Calculated properties

short-circuited VN(111)/GaN(0001)/VN(111) capacitor with a wurtzite film and V-terminated electrodes, 8 cation planes thick, rock-salt VN strained to fit the film, single domain, planes counted from the interface that the polarization points away from by r²SCAN+rVV10 (remark: not checked against measurements; an interface reacted) -> out-of-plane polar cation-anion offset in cation plane 1 1.03 Å, out-of-plane polar cation-anion offset in cation plane 2 0.67 Å, out-of-plane polar cation-anion offset in cation plane 3 0.67 Å, out-of-plane polar cation-anion offset in cation plane 4 0.67 Å, out-of-plane polar cation-anion offset in cation plane 5 0.66 Å, out-of-plane polar cation-anion offset in cation plane 6 0.67 Å
short-circuited TiN(111)/Al₀.₆₇Sc₀.₃₃N(0001)/TiN(111) capacitor with a wurtzite film and Ti-terminated electrodes, 8 cation planes thick, ordered alloy with zigzag chains of the rarer cation, rock-salt TiN strained to fit the film, abrupt single-domain model, with Al in place of all the outermost cations at its top interface, polarized toward the top interface, planes counted from the interface that the polarization points away from by r²SCAN+rVV10 (remark: not checked against measurements; the electrode is strained by up to 5.6%) -> out-of-plane polar cation-anion offset in cation plane 1 0.63 Å, out-of-plane polar cation-anion offset in cation plane 2 0.52 Å, out-of-plane polar cation-anion offset in cation plane 3 0.53 Å, out-of-plane polar cation-anion offset in cation plane 4 0.54 Å, out-of-plane polar cation-anion offset in cation plane 5 0.54 Å, out-of-plane polar cation-anion offset in cation plane 6 0.52 Å
t-PbZr₀.₅Ti₀.₅O₃(001) (space group P4mm) between Ir-terminated IrAl(001) electrodes in short circuit, 17 cation planes thick, ending in (Zr,Ti)O2, ordered alloy, CsCl-type IrAl strained to fit the film, abrupt single-domain model, planes counted from the interface that the polarization points away from by r²SCAN+rVV10 (remark: not checked against measurements; the electrode is strained by up to 5.7%) -> out-of-plane polar cation-anion offset in cation plane 1 0.27 Å, out-of-plane polar cation-anion offset in cation plane 2 0.38 Å, out-of-plane polar cation-anion offset in cation plane 3 0.31 Å, out-of-plane polar cation-anion offset in cation plane 4 0.41 Å, out-of-plane polar cation-anion offset in cation plane 5 0.31 Å, out-of-plane polar cation-anion offset in cation plane 6 0.41 Å
a shorted capacitor of polar (Pca21) HfO2 (111) between Ni(111) electrodes, 6 cation planes thick, fcc Ni strained to fit the film, abrupt single-domain model, polarization counted from cubic fluorite, planes counted from the interface that the polarization points away from by r²SCAN+rVV10 (remark: not checked against measurements) -> out-of-plane polar cation-anion offset in cation plane 1 0.15 Å, out-of-plane polar cation-anion offset in cation plane 2 0.17 Å, out-of-plane polar cation-anion offset in cation plane 3 0.17 Å, out-of-plane polar cation-anion offset in cation plane 4 0.17 Å, out-of-plane polar cation-anion offset in cation plane 5 0.17 Å, out-of-plane polar cation-anion offset in cation plane 6 0.21 Å